Simulation summary

| formula | symmetry | case | functional | phonon-limited basal-plane resistivity at room temperature [μΩ·cm] | phonon-limited electrical resistivity ρc at room temperature [μΩ·cm] | total EPC strength λ | electron MFP at room temperature [nm] |
|---|---|---|---|---|---|---|---|
| HfTa2C3 | I4/mmm, tetragonal | at the lattice parameters of Ta2NbC3 | PBEsol | 16.49 | 12.88 | 0.597 | 6.187 |